| crystal | case | method | remark | photon energy at which the O K-edge absorption cross section first reaches 0.25 Mb [eV] | E_centroid (O K-edge XAS, 528–548 eV) [eV] | energy of the 1st of 4 peaks in the oxygen K-edge X-ray absorption spectrum [eV] | O K-edge photoabsorption peak location (no. 2 of 4) [eV] | position of the 3rd of 4 oxygen K-edge X-ray absorption peaks [eV] | E_peak (O K-edge XAS, peak 4 of 4) [eV] |
|---|---|---|---|---|---|---|---|---|---|
| a-InGaZnO₄ (low density, 5.53 g/cc) | O atom (neighbours Ga at 1.82 Å (which has 4 O), Zn at 1.99 Å (4 O), In at 2.10 Å (5 O)), defect-free quenched configuration #2, spectral broadening 1 eV, measured ZnO peak used as the energy calibration standard | r2SCAN with half a core hole | such values missed their lab check; a learned potential made the glass | 531.51 | 538.86 | 534.2 | 536.3 | 539.4 | 545.4 |